Within r2SCAN+SOC, MgTl₂Cl₄ (space group C2/m) is found to have a formation energy of -1.55 eV per atom.
ordered Mg₂Pd₃Sb₀.₅As₀.₅ (space group C2/m) was studied in SevenNet-l3i5 (machine-learned potential), where its volume equals 16.5 Å³ per atom.
Nb3Rh (space group Pm-3n) was studied in DFT-r2SCAN, where its density of states within about 0.2 eV of the Fermi level equals 0.657 states/eV per atom, its shear modulus (Hill average) equals 93.67 GPa, its Young's modulus (Hill average) equals 245.3 GPa, its elastic constant C11 equals 400.6 GPa, its elastic constant C12 equals 121.5 GPa and its elastic constant C44 equals 71.35 GPa.
Within DFT-r2SCAN, AgAuSn₈ (space group C222) ((100) biaxial strain, ε = -1%) (remark: doubtful) is found to have an energy relative to the unstrained cell of 1.598 meV/atom.
CaS₃ (space group Aea2) ((001) biaxial strain, ε = -1.5%) was studied in DFT-r2SCAN, where its longest distance from S to its first shell of neighbours equals 2.072 Å and its strain normal to the (001) plane equals 1.631 %.
ordered Mg₀.₇₅Zn₀.₂₅O (space group P3m1) (+2% [0001] uniaxial strain, lateral dimensions fixed) was studied in PET-MAD-S 1.6 (machine-learned potential), where its energy relative to the unstrained cell equals 3.189 meV/atom and its uniaxial stress, positive in tension equals 4.238 GPa.
Within DFT-PBEsol, Na₂TlBiI₄Br₂ (space group P1) is found to have a volume of 38.2 Å³ per atom.
Ti₃GeO₈ (space group Pmmm) (lattice fixed to that of Sn₃GeO₈) was studied in DFT-PBEsol, where its theoretical smallest direct gap equals 0.786 eV.
Ga₂AlAsSe₃ (space group Cm) was studied in DFT-r2SCAN, where its hole mass (harmonic mean over directions) equals 0.748 m_e.
Within DFT-r2SCAN, InMoO₄F (space group C2/m) (uniaxial [001] strain of +1.5%) is found to have a volume of 17.2 Å³ per atom.
Within MACE-MPA-0 (machine-learned potential), YRh₂GeAs (space group I4mm) (remark: without LO-TO splitting) is found to have a highest zone-center phonon frequency of 255 cm⁻¹.
Within rMS-RPBEl, TlCdRhF₆ (space group P312) (remark: doubtful) is found to have a hole mass (harmonic mean over directions) of 5.152 m_e.
Al₃Ni₂ (space group Immm) was studied in DFT-r2SCAN, where its volume equals 13.0 Å³ per atom.
Sr₃As₂ (space group P3̄m1) was studied in B3PW91, where its theoretical band gap equals 1.54 eV.
As₂OSe₂ (space group C2/m) was studied in HSE06+D3(BJ), where its mean electron effective mass equals 0.36 electron masses.
Within DFT-r2SCAN, Sr₂IrRuFe₂Sn₄ (space group C222) is found to have a density of states within about 0.2 eV of the Fermi level of 0.517 states/eV per atom, a spin polarisation near the Fermi level of 3.02 % and a largest spin moment on one atom of 3.027 μB.
In2SnPb (space group I-4m2) (-2% uniaxial strain along [010]) was studied in SOGGA, where its volume equals 26.5 Å³ per atom.
Within DFT-HSE06, In2BNP2 (space group Cm) (-2.25% uniaxial strain along [001], other dimensions held) is found to have a theoretical band gap of 0.54 eV.
Within DFT-HSE06, Ga2SSe2 (space group Imm2) (+2% biaxial strain in the (001) plane, other dimensions held) is found to have a theoretical band gap of 2.35 eV.
Within PET-OMat-S (machine-learned potential), TiRh4Zn2Ga (space group P4/mmm) is found to have a formation energy of -0.69 eV per atom.
AuAl (space group P2₁3) (lattice fixed to that of PtAl) was studied in r2SCAN-L, where its density of states within about 0.2 eV of the Fermi level equals 0.180 states/eV per atom.
Within SCAN+rVV10, Co₂ZnSi₂ (space group P4/mbm) is found to have a density of states within about 0.2 eV of the Fermi level of 0.308 states/eV per atom.
GaAlNSb (space group P3m1) was studied in r2SCAN-L, where its theoretical band gap equals 0.00 eV.
Within HSE06+D3(BJ), LuHBr₂ (space group P6₃/mmc) is found to have a mean electron effective mass of 0.71 electron masses.